{"compound": "AgGe2P3", "space_group": "Imm2", "method": "r²SCAN", "elastic Debye temperature [K]": 352.5}
{"compound": "Y3Sb2Se", "space_group": "Immm", "method": "PBEsol", "elastic Debye temperature [K]": 290.1}